DFT results

At the DFT-r2SCAN level, an O atom (bonded to 3 In; 1.79 Å from the defect) at interstitial H (charge +1; as a hydroxyl; nearest metals In at 2.4 Å, In at 2.6 Å, In at 2.7 Å, In at 2.8 Å and In at 3.1 Å) in amorphous In-Ga-Zn-O (In:Ga:Zn = 10:1:1) (remark: not checked against measurements; a learned potential made the glass; without the cell's charged background, about 0.2 eV higher per unit of positive charge; with the core hole its sign may differ) shows an initial-state contribution to the O 1s binding energy shift from the average over O atoms in the defect-free film of -0.23 eV and an initial-state contribution to the O 1s binding energy shift, referenced to the same atom with no defect present of 0.17 eV. According to r2SCAN+rVV10, a surface In atom (bonded to 5 O, and to F of the adsorbate; 1.2 Å below the adsorbate-free surface's top heavy atom; one of 4 alike) beside reacted MoF6 (split into F5MoO (with O from the slab, on In) and F (on In)) on adsorbate-free In2O3(111) in the bixbyite structure (at a coverage of 0.56/nm²) (remark: other products may be lower) has a d_min(In–O) of 2.08 Å, a longest In-O bond distance of 2.24 Å and an In–F bond length to the adsorbate of 2.31 Å.